Computed values

Calculations on the reactant complex of the gas-phase ligand exchange Pt(CH3)2(cod) + AlH(CH3)2 → PtH(CH3)(cod) + Al(CH3)3 (singlet; cod: 1,5-cyclooctadiene) with ωB97X-D3(BJ) yield a scissile Pt–C bond distance of 2.05 angstrom, a MBO of the Pt–C bond that breaks in the reaction of 0.99, a scissile Al–H bond distance of 1.61 angstrom, a MBO of the Al–H bond that breaks in the reaction of 0.87, a distance between the Pt and H atoms that become bonded in the reaction of 3.15 angstrom and a Pt-H MBO (bond formed on reaction) of 0.04.

With ωB97X-D3(BJ), we obtain for the gas-phase protolysis Pt(CH3)2CpF + HF → Pt(CH3)CpF2 + CH4 a Pt–C interatomic distance for the bond that reacts in the first reactant of 2.04 angstrom, a MBO of the reacting Pt–C bond in reactant 1 of 0.91, a Hirshfeld atomic charge on platinum in reactant 1 of 0.53 e, a length of the reacting H–F bond in the second reactant of 0.93 angstrom and a Mayer bond order of the reacting H-F bond in the second reactant of 0.97.

With ωB97X-D3(BJ), we obtain for the product complex of the gas-phase protolysis Pt(CH3)3Cp + HCOOH → Pt(HCOO)(CH3)3 + CpH (multiplicity: singlet) a scissile Pt–C bond distance of 2.56 angstrom, a MBO of the Pt–C bond that breaks in the reaction of 0.44, a scissile H–O bond distance of 4.12 angstrom, a MBO of the H–O bond that breaks in the reaction of 0.00, a distance between the Pt and O atoms that become bonded in the reaction of 2.24 angstrom and a Pt-O MBO (bond formed on reaction) of 0.59.